First-principles data

compound  space group  case  functional  surface energy [J/m2]
CrTiZrN3(110)  I4mm, no. 107  4.3 Å thin film  DFT (PBEsol)  1.34
Co2NiCu3  P3m1  (11-20) surface, 4.9 Å film  DFT (PBEsol)  2.35